Within DFT (r2SCAN), Ca3Au2Ga in P4/mmm is found to have a nearest neighbours (Ca–Au) of 3.11 Å and a nearest neighbours (Ca–Ga) of 3.18 Å.
PtPdHf2 in Pmn2_1, orthorhombic was studied in DFT (r2SCAN), where its nearest neighbours (Hf–Pd) equals 2.73 Å and its nearest neighbours (Hf–Pt) equals 2.77 Å.
Fe6Ba2O11 in Pnnm, orthorhombic was studied in r2SCAN+U, where its nearest neighbours (Fe–O) equals 1.85 Å and its nearest neighbours (Ba–O) equals 2.64 Å.
YbCa3Sb3 in Cc, monoclinic was studied in r2SCAN+rVV10, where its nearest neighbours (Yb–Sb) equals 3.11 Å and its nearest neighbours (Ca–Sb) equals 3.13 Å.
Tl4SrMn3F12 in Im-3m was studied in r2SCAN+U, where its nearest neighbours (Mn–F) equals 2.04 Å, its nearest neighbours (Sr–F) equals 2.32 Å and its nearest neighbours (Tl–F) equals 3.08 Å.
LuB3H12 in Fm-3c, cubic was studied in DFT (r2SCAN), where its nearest neighbours (B–H) equals 1.22 Å and its nearest neighbours (Lu–H) equals 2.26 Å.
Within DFT (r2SCAN), IrScSb in F-43m, cubic is found to have a nearest neighbours (Ir–Sb) of 2.73 Å and a nearest neighbours (Sc–Ir) of 2.73 Å.
AlZn5Zr6 in Immm, orthorhombic was studied in DFT (r2SCAN), where its nearest neighbours (Zr–Zn) equals 2.87 Å and its nearest neighbours (Zr–Al) equals 2.91 Å.
Within DFT (r2SCAN), Cd2ScNbO6 in P21/c is found to have a nearest neighbours (Nb–O) of 1.99 Å, a nearest neighbours (Sc–O) of 2.09 Å and a nearest neighbours (Cd–O) of 2.26 Å.
Within DFT (r2SCAN), AuMoV2 in P4/mmm, tetragonal is found to have a nearest neighbours (V–Mo) of 2.62 Å and a nearest neighbours (V–Au) of 2.77 Å.
In6YLa in P4/mmm, tetragonal was studied in DFT (r2SCAN), where its nearest neighbours (In–In) equals 3.27 Å, its nearest neighbours (Y–In) equals 3.27 Å and its nearest neighbours (La–In) equals 3.32 Å.
Within DFT (r2SCAN), BaCaCuS3 in C2/m is found to have a nearest neighbours (Cu–S) of 2.28 Å, a nearest neighbours (Ca–S) of 2.76 Å and a nearest neighbours (Ba–S) of 3.18 Å.
Within DFT (r2SCAN), Ir2LaSi2 in I4/mmm, tetragonal is found to have a nearest neighbours (Ir–Si) of 2.41 Å and a nearest neighbours (La–Si) of 3.21 Å.
Within DFT (r2SCAN), ScFeCo4 in F-43m is found to have a nearest neighbours (Co–Co) of 2.37 Å, a nearest neighbours (Fe–Co) of 2.78 Å and a nearest neighbours (Sc–Co) of 2.79 Å.
TiIr2Al3 in Pmc21 was studied in DFT (r2SCAN), where its nearest neighbours (Ir–Al) equals 2.47 Å and its nearest neighbours (Ti–Ir) equals 2.65 Å.
Within DFT (r2SCAN), Zn3AgIr2 in Cmmm, orthorhombic is found to have a nearest neighbours (Ir–Zn) of 2.57 Å and a nearest neighbours (Ag–Zn) of 2.63 Å.
Pd4Au5 in Immm was studied in DFT (r2SCAN), where its nearest neighbours (Pd–Au) equals 2.79 Å and its nearest neighbours (Au–Au) equals 2.84 Å.
Within DFT (r2SCAN), SnZr4N3 in P6_3/mmc, hexagonal is found to have a nearest neighbours (Zr–N) of 2.26 Å and a nearest neighbours (Zr–Sn) of 3.08 Å.
Within DFT (r2SCAN), Ba4NpN5 in I4 is found to have a nearest neighbours (Np–N) of 2.06 Å and a nearest neighbours (Ba–N) of 2.72 Å.
Ir6ZrY5 in Immm, orthorhombic was studied in DFT (r2SCAN), where its nearest neighbours (Zr–Ir) equals 2.84 Å and its nearest neighbours (Y–Ir) equals 2.90 Å.
Pm6BiO12 in R-3 was studied in DFT (r2SCAN), where its nearest neighbours (Bi–O) equals 2.12 Å and its nearest neighbours (Pm–O) equals 2.30 Å.
Within DFT (r2SCAN), Ca2YAu6 in C2/m is found to have a nearest neighbours (Au–Au) of 2.97 Å, a nearest neighbours (Y–Au) of 3.01 Å and a nearest neighbours (Ca–Au) of 3.02 Å.
C6H14F2MoN2O4 in C2/c, monoclinic was studied in r2SCAN+rVV10, where its nearest neighbours (H–C) equals 1.09 Å, its nearest neighbours (C–O) equals 1.26 Å, its nearest neighbours (N–C) equals 1.32 Å, its nearest neighbours (Mo–O) equals 1.70 Å and its nearest neighbours (Mo–F) equals 1.90 Å.
BiPt2Pd8 in C2/m, monoclinic was studied in DFT (r2SCAN), where its nearest neighbours (Pd–Pd) equals 2.74 Å, its nearest neighbours (Pd–Pt) equals 2.75 Å and its nearest neighbours (Pd–Bi) equals 2.83 Å.